Calculated properties

Ba3MoO6 in R-3
functional: DFT-HSE06
energy of formation: -2.6 eV per atom

KLaZr2O6 in Imm2
functional: DFT-r2SCAN
energy of formation: -3.5 eV per atom

Y2PtO2 in I4/mmm
functional: DFT-HSE06
remark: doubtful: it includes the strain energy of another functional's geometry
energy of formation: -2.8 eV per atom

Zr3Al3Si2C4 in P-3m1
functional: r²SCAN+SOC
energy of formation: -0.3 eV per atom

ordered In0.8Al0.2P in I-4
functional: PET-OMat-S (machine-learned potential)
energy of formation: -0.3 eV per atom

ZrIrP in P-62m
functional: DFT (LDA)
energy of formation: -1.2 eV per atom

Sn2Sb2Te4Se in Cm
functional: PBEsol+D3(BJ)
energy of formation: -0.2 eV per atom

AgIn2BiI6 in R3
functional: AM05
energy of formation: -0.6 eV per atom